DFT results

* cleavage of Al(CH3)2Cl* into Al(CH3)2* + Cl* on an Al3Ti(110) slab terminated by Al and pre-covered by 8.6 CH3 per nm², 1.4 nm² cell: RPBE//rev-vdW-DF2 (remark: the layer has a lower arrangement that the search missed; the saddle has no imaginary mode on a rigid slab; the surface itself rearranges; the layer rearranges into a lower form than its reference; the layer is metastable; a reactant or product has no intact minimum; the clean surface's value is doubtful) ΔETS relative to the clean surface (gas-phase reference for both) 5.12 eV
* inward hopping of S atoms at the stepped (211) facet of Rh, 1.4 S atoms/nm², from its most stable site on the surface to that up to 2.15 Å deep: RPBE on rescaled rev-vdW-DF2 geometries (remark: not checked against measurements; the saddle leads to a state with a displaced host atom) Ea (overall, without ZPE) 2.65 eV
* rhombohedral BaTiO3 (space group R3m), vanadium (V, which isn't a vacancy) on Ti's site: DD-RSH-CAM (remark: the carriers may be the host's own; a charge may not be stable; a further charge may be stable; this method missed its lab check) lowest thermodynamically stable charge state -3 e
* Li atom dissolved interstitially in amorphous Ti38B25N37, relaxed from the largest voids, mean over sites: RPBE on r2SCAN geometries (remark: not checked against measurements; a learned potential made the glass) solution energy relative to bulk Li -0.69 eV
* amorphous In-Ga mixed oxide with a molar In-to-Ga ratio of 1:5, O atom (bonded to 3 Ga; 2.94 Å from the defect) at an O vacancy (charge 0; the missing O was bonded to 3 Ga; nearest metals Ga at 1.4 Å, Ga at 1.6 Å, Ga at 2.8 Å, Ga at 3.2 Å and Ga at 3.4 Å): HSE06 on r2SCAN geometries (remark: such values missed their lab check; a learned potential made the glass) oxygen-17 quadrupolar coupling C_Q 6.09 MHz
* amorphous In-Ga-Zn oxide (In:Ga:Zn = 10:1:1), Ga atom (neighbours O at 1.85, 1.85, 2.03 and 2.13 Å; H at 1.64 Å; nearest metal In at 3.03 Å; 1.64 Å from the defect) at an O vacancy holding one H (charge +1; as H on metal; the missing O was bonded to 3 In and 1 Ga; nearest metals Ga at 1.8 Å, In at 2.2 Å, In at 2.5 Å, In at 2.8 Å and In at 3.6 Å): LAK ΔSCF on r2SCAN geometries (remark: not checked against measurements; a learned potential made the glass; the structure isn't a minimum in HSE06; without the cell's charged background, about 0.2 eV higher per unit of positive charge) core-electron binding energy shift ΔCEBE of Ga 2p from the Ga mean in the defect-free film 0.14 eV
* interstitial C near the interface of SiO2 on 4H-SiC(1-100), 1.0 Å into the amorphous SiO2 from interface 1, bonded to 1 C + 1 O at charge +2, bonded to 1 O at charge -2: TASK (remark: one site in one model; includes a wider rearrangement of the stack; its rebonding leaves an atom further out short of a bond; the same calculation in HSE06 missed its lab check) effective U for charge state +1 1.86 eV, effective U for charge state 0 1.48 eV, effective U for charge state -1 0.42 eV
* adsorbate-free Cu(111), Ta atom (in C8H24N4Ta; bonded to 4 N, and to Cu of the surface) of the adsorbed product of the step Ta(NMe2)5 → Ta(NMe2)4* + NMe2*, coverage 1.14 per nm²: r2SCAN ΔSCF on r2SCAN+rVV10 geometries (remark: its lab check passed, but had no case like this; its calibration, in a metal, may not carry over; the product may have lower forms; less sure for a transition metal in a compound) Ta 4f7/2 core-level binding energy (CLBE, Fermi-level reference, aligned to one measured peak) 25.00 eV
* adsorbate-free Ru(0001), band of the antisymmetric C-H stretch of CH2 bonded to C and three Ru (one mode per cell) at the reacting site after the step ZnEt* → Zn* + Et* (earlier: ZnEt2 dissociates at its bond to Et), 1.0 nm² cell: r2SCAN+rVV10 (remark: such values missed their lab check in r2SCAN+rVV10; the product may have lower forms) vibrational frequency in the harmonic approximation 2402 cm-1, harmonic band position after H → D exchange 1772 cm-1
* the reactant complex of the gas-phase insertion MoCl4 + SiHCl → Mo(SiHCl2)Cl3, triplet: ωB97M-V//ωB97X-D3(BJ) (remark: not checked against measurements) enthalpy change from the free reactants at 298 K -81.8 kJ/mol
* wurtzite GaN (space group P63mc), In on Ga's site next to Sc on Ga's site, charge 0, atom: N with 2 Ga at 1.92 Å, 1 Sc at 2.05 Å and 1 In at 2.10 Å, 2.1 Å from the defect: HSE06 ΔSCF on r2SCAN geometries (remark: such values missed their lab check) N 1s core-level shift (CLS) referenced to the ideal bulk crystal -0.47 eV
* amorphous In-Zn mixed oxide with a molar In-to-Zn ratio of 5:1, In atom (bonded to 6 O; 3.32 Å from the defect) at an O vacancy with one H 2.1 Å away (charge -1; as H on metal; the missing O was bonded to 3 In; the metals nearest to the vacant site are In at 1.7 Å, In at 1.8 Å, In at 2.2 Å, In at 3.6 Å and In at 3.9 Å): DFT (r2SCAN) (remark: not checked against measurements; a learned potential made the glass; the structure isn't a minimum in HSE06; metals trap two of the electrons, and in HSE06 such forms are almost never as stable as charge +1; without the cell's charged background, about 0.2 eV higher per unit of positive charge; with the core hole its sign may differ) initial-state chemical shift of the In 1s binding energy from its mean in the defect-free film -0.23 eV, In 1s binding energy shift in the initial-state approximation, relative to the same atom without the defect 0.07 eV